Computed values

| Crystal | System | Functional | Remark | Result |
|---|---|---|---|---|
| Si(100)-(2×1):H with one H per dimer atom | pyridine adsorbed, 1.18 nm² supercell | r2SCAN+rVV10 | not checked against measurements | adsorption energy of the intact molecule, negative when bound -0.30 eV |
| gas-phase reaction MoF6 + Si(NH2)4 → Mo(NH2)F5 + SiF(NH2)3 | second reactant: a molecular model of an amino group; surface modeled: silicon nitride | r2SCAN-D4//ωB97X-D3(BJ) | not checked against measurements | enthalpy change from reactants to products at 298 K -58.9 kJ/mol |
| a free-standing (111) film of 5 cation layers cut from polar orthorhombic (Pca21) HfO2 | polar axis c, with 1 × (3 O replaced by 2 N) on each face per 45 Å² cell | LDA on r2SCAN+rVV10 geometries | not checked against measurements; includes the effect of the field from its faces' net charge | slab excess energy over the bulk crystal and isolated NH$_3$ and H$_2$O at 0 K, divided by the combined area of both faces 3.536 J/m^2; total energy referenced to the monoclinic (P21/c) bulk crystal and isolated NH$_3$ and H$_2$O at T = 0 K 1039.8 meV per cation; E$_{sub}$ per 2 N replacing 3 O (bare film reference, NH$_3$ source, H$_2$O by-product, negative if favorable) 5.234 eV |
| a 5-atom In cluster on monolayer MoS2 | lowest flat-lying form | r2SCAN+rVV10 | the program warned about an electronic state | minimum In–In distance within the cluster 2.96 angstrom; closest contact with a surface S atom 2.79 angstrom; q$_B$(cluster) 1.14 e; net Hirshfeld spin moment of the cluster 0.3 Bohr magnetons; cluster adhesion energy referenced to the unrelaxed gas-phase cluster in its supported shape (positive means bound) 2.47 eV |